First-principles data

near-interface N dangling bond back-bonded to two Si for Si$_{3}$N$_{4}$ on polar Al$_{0.25}$Ga$_{0.75}$N faces, within amorphous Si$_{3}$N$_{4}$, 5.3 Å from interface 1 (Al$_{0.25}$Ga$_{0.75}$N (0001), metal face, against Si$_{3}$N$_{4}$)
functional: TASK
remark: one site in one model; the same calculation in HSE06 missed its lab check
transition level above valence band of Al0.25Ga0.75N (+1/0): 0.98 eV
transition level above valence band of Al0.25Ga0.75N (0/-1): 1.54 eV

interstitial O near SiO$_{2}$ on polar Al$_{0.25}$Ga$_{0.75}$N faces, 2.4 Å into the Al0.25Ga0.75N from interface 2, the N face, (000-1), of Al0.25Ga0.75N against SiO2, bonded to 2 Al + 2 Ga at charge +2, bonded to 2 Al + 1 Ga at charge -2
functional: TASK
remark: one site in one model; includes a wider rearrangement of the stack; not converged with the cell's size; an unsure charge correction; the same calculation in HSE06 missed its lab check
transition level above valence band of Al0.25Ga0.75N (0/-2): 1.75 eV

an N vacancy with added 2 H near the interface of Al2O3 on Al0.25Ga0.75N(0001), 1.5 Å into the Al0.25Ga0.75N from interface 1, the Ga face, (0001), of Al0.25Ga0.75N against Al2O3
functional: HSE06
remark: one site in one model; a metastable level; the passivant doesn't stay bonded at the defect; the defect moves or rebonds away from this site; an unsure charge correction; its depth differs with its charge; this method missed its lab check
transition level above valence band of Al0.25Ga0.75N (+5/+4): 1.82 eV
transition level above valence band of Al0.25Ga0.75N (+4/+3): 1.63 eV